Computed values

formula	space group	system	functional	remark	result
cubic La2O3	Ia-3	interstitial H, with the pure elements as reservoirs	HSE06	a lower state may be missing; not checked against measurements	formation energy with Fermi level in mid gap -0.33 eV; most stable charge with Fermi level in mid gap 1 e; formation energy with Fermi level at valence band top (charge +1) -2.81 eV
MgO	Fm$\bar{3}$m, No. 225	Zr-on-Mg substitution, net charge +2 e	PBEsol	-	distance from Zr to O (the 6 nearest O) 2.09 Å; stretching force constant between Zr and O (the 6 nearest O) 6.6 eV/Å²
reaction 4 MoOCl3(g) → Mo(s) + 3 MoCl4(g) + 2 O2(g)	-	-	optB88-vdW//rev-vdW-DF2	this method missed its lab check, putting depositions too far uphill	electronic reaction energy 10.16 eV; reaction free energy with each gas at 1 bar (200 °C) 9.85 eV; reaction free energy with each gas at 1 bar (300 °C) 9.79 eV; reaction free energy with each gas at 1 bar (400 °C) 9.74 eV
a-Si$_3$N$_4$ surface bearing 4.3 NH$_2$ groups and 4.3 NH groups per nm²	-	reaction Mo(CO)6 → Mo(CO)5* + CO at a full inhibitor layer of benzenethiol (bound by PhSH + NH2* → C6H5S* + NH3; 3.4 per nm²), less one molecule per cell,, 1.16 nm² periodic slab model	rev-vdW-DF2//r2SCAN+rVV10	not checked against measurements; its edge-sharing tetrahedra may be unusually reactive; one patch of a glass that a learned potential made; the slab has a lower form	reaction energy (from the separated reactants to the adsorbed products) 0.26 eV; reaction energy (from the separated reactants to the separated products) 0.37 eV
aqueous [Cu(C2H3N3)2]⁺	-	linear, singlet, ligand bound by 2 ring N, protonated at ring N ×2; ligand, in any protonation state: 1,2,4-triazole	ωB97M-V/SMD//B3LYP-D4 with no outer waters	-	Wiberg bond order from Cu to the ligand's ring N 0.27
CHCHCHCHCH* + O* -> CHCHCHCHC* + OH* on W (110)	-	-	r2SCAN+rVV10//rev-vdW-DF2	not checked against measurements	reaction energy (each species adsorbed separately) 0.73 eV
aqueous conversion of [CeF4(H2O)2]⁻ (distorted octahedral, doublet) to [CeF4(H2O)3]⁻ (capped trigonal prismatic, doublet)	-	reaction balanced with liquid water	r2SCAN-D4/SMD//B3LYP-D4 with no outer waters	not checked against measurements; Ce's f orbital was held fixed, which can move it by several kJ/mol	standard Gibbs energy change at 25 °C 7.5 kJ/mol
gas-phase dissociative electron attachment e⁻ + NbMe4 → NbMe3 + CH3⁻	-	-	B2GP-PLYP-D3(BJ)//ωB97X-D3(BJ)	not checked against measurements	thermochemical threshold energy at 0 K 2.93 eV
slab of Ge(111) whose top-layer atoms are each capped with one H	-	etch step (*Ge)3GeF + HF(g) → (*Ge)2GeF2 + *GeH (HF breaking the Ge-Ge back bond), lateral cell size: 1.25 nm²	RPBE//r2SCAN+rVV10	r2SCAN+rVV10 missed its lab check on barriers	activation barrier (from the adsorbed state) 2.12 eV; transition-state energy (relative to the separated reactants) 1.94 eV; reverse barrier 1.21 eV
In(NMe2)3 adsorbed on amorphous InGaZnO4 with 6.9 OH per nm²	-	coverage 0.86 × 10¹⁴ cm⁻², molecular state	rev-vdW-DF2//r2SCAN+rVV10	not checked against measurements; one small patch, and a learned potential made the glass; counts from the monomer, though the vapour can be largely dimers; the surface is metastable, as it has a lower form	adsorption energy (negative if bound) -2.82 eV
bare Ru(0001)	-	full inhibitor layer of 1,3-dimethylimidazol-2-ylidene (bound by IMe → C5H7N2* + ½ H2), 1.57 nm² cell, 3.8 molecules per nm²	r2SCAN+rVV10	this method missed its lab check on layers' densities and losses	mean reaction energy per molecule -2.12 eV; reaction energy of putting back the most weakly held molecule -1.02 eV
an isolated pair of neutral B and Ti atoms	-	lowest electronic state found, relative to the separate atoms	scalar-relativistic MP2	not checked against measurements	interaction energy (0.1 Å apart) 8160.6 eV; interaction energy (0.125 Å apart) 5738.9 eV; interaction energy (0.15 Å apart) 4244.2 eV; interaction energy (0.2 Å apart) 2523.8 eV; interaction energy (0.25 Å apart) 1593.2 eV; interaction energy (0.3 Å apart) 1051.6 eV